DFT results

compound & method & remark & log10 k$_{f}$(200 °C) in s⁻¹ & log10 k$_{f}$(300 °C) in s⁻¹ & log10 k$_{f}$(400 °C) in s⁻¹ & log10 of the reverse rate constant in s⁻¹ at 300 °C, per site at unit coverages & log10 γ at 300 °C, γ = reaction probability per gas-surface collision \\
\hline
reaction Mo(CH2CHCH2)Cp(CO)2* → Mo(CH2CCH2)Cp(CO)2* + H* on Mo(111) & harmonic transition-state theory on r2SCAN+rVV10//rev-vdW-DF2 & the same calculation in rev-vdW-DF2 missed its lab check on barriers; the barrier may be far too high, as the path may not begin at the reactant's lowest pose & 3.7 & 5.4 & 6.7 & -0.3 & 0.0 \\